Calculated properties

At the r2SCAN meta-GGA level, MnRh$_4$CuAl$_2$ in P4/mmm, #123 shows a bulk elastic modulus of 205 GPa.
According to r2SCAN meta-GGA, YMg2Cr3S8 in R-3m has a bulk elastic modulus of 78 GPa.
At the r2SCAN+rVV10 level, C$_{20}$H$_{22}$N$_4$O$_6$ in P$\bar{1}$, #2 shows a bulk elastic modulus of 14 GPa.
At the r2SCAN+U level, WPO$_5$ in P2$_1$2$_1$2$_1$, #19 shows a bulk elastic modulus of 66 GPa.
At the r2SCAN meta-GGA level, YMg$_2$Au$_3$ in P$\bar{3}$m1, #164 shows a bulk elastic modulus of 85 GPa.
According to r2SCAN+U, Ag$_2$NiF$_8$ in P2$_1$/c, #14 has a bulk elastic modulus of 37 GPa.
At the r2SCAN+rVV10 level, C$_3$H$_4$N$_4$ in P$\bar{1}$, #2 shows a bulk elastic modulus of 18 GPa.
According to r2SCAN meta-GGA, ordered Sr$_{0.625}$Ca$_{0.375}$ in P4/mmm, #123 has a bulk elastic modulus of 14 GPa.
At the r2SCAN+U level, Cu$_2$Co(AsO$_4$)$_2$ in P$\bar{1}$, #2 shows a bulk elastic modulus of 69 GPa.
At the r2SCAN meta-GGA level, TiPt$_2$ in Immm, #71 shows a bulk elastic modulus of 234 GPa.
According to r2SCAN meta-GGA, SrNb$_5$O$_8$ in P4/m, #83 has a bulk elastic modulus of 188 GPa.
According to r2SCAN meta-GGA, CaCoAs in P4/nmm, #129 has a bulk elastic modulus of 66 GPa.